AuGaCr4S8 (space group F-43m) by r²SCAN => one-dimensional r.m.s. amplitude of vibration of gold atoms at 0 K 0.040 Å, one-dimensional r.m.s. amplitude of vibration of gallium atoms at 0 K 0.041 Å, one-dimensional r.m.s. amplitude of vibration of chromium atoms at 0 K 0.042 Å, one-dimensional r.m.s. amplitude of vibration of sulfur atoms at 0 K 0.047 Å
Nb2NiRuSn2 (space group I-42d), at 300 K by r²SCAN => lattice component of thermal conductivity (κ_l) 13 W/m·K, lattice contribution to thermal conductivity in the isotopically pure limit 13 W/m·K, κ_ph with boundary scattering for 100 nm grains 7.4 W/m·K, lattice heat diffusivity 6.3 mm²/s, volumetric heat capacity at constant volume 2.07 MJ/(m³ K), anharmonic phonon line width in % of frequency (heat-capacity-weighted average) 0.58
trigonal MgAl2Si2 (space group P-3m1) by r²SCAN => critical temperature for superconductivity with Coulomb parameter μ* = 0.10 0.00 K, critical temperature for superconductivity with Coulomb parameter μ* = 0.16 0.00 K
tetragonal NiPd3S4 (space group P4_2/m) by HSE06 => electronic contribution to the dielectric constant 12.7, refractive index 3.56, birefringence 0.051, reflectance R (hν < E_g) 0.315, high-frequency polarizability α_∞ 25.4 Å³ per formula unit
parafransoletite (Ca3Be2(HPO4)2(PO4)2·4H2O) by r²SCAN (remark: without LO-TO splitting) => highest phonon wavenumber at q = 0 (without LO–TO splitting) 3491 1/cm
tetragonal ZnBeSe2 (space group P-4m2) by r²SCAN (remark: signs depend on the cell's orientation) => piezoelectric stress coefficient e15 0.11 C m⁻², piezoelectric stress coefficient e31 0.09 C m⁻²
hexagonal In2BP3O12 (space group P6_3/m), p-type carriers by HSE06 + SOC (remark: The holes are so heavy that they may hop rather than move in bands, which the calculation assumes) => thermopower S with 1e+18 carriers/cm³ at 900 K 870 μV/K, thermopower S with 1e+19 carriers/cm³ at 900 K 672 μV/K, thermopower S with 1e+20 carriers/cm³ at 900 K 473 μV/K, thermopower S with 1e+21 carriers/cm³ at 900 K 276 μV/K
rhombohedral Rb2LiGaF6 (space group R-3m) by r²SCAN => wavenumber shift per unit pressure of the highest-lying mode 6.4 cm-1/GPa, Grüneisen parameter γ_i of the highest-wavenumber mode 0.56, min. Grüneisen γ (modes ≥ 50 cm-1) 0.28, B_0 47 GPa